At the PBEsol level, Nb on Co's site next to a vacancy of Co in hcp Co [P63/mmc] (in the lowest form on its migration path) shows a local moment on the solute of -0.5 μB and a change in the total moment from the defect of -6.6 μB.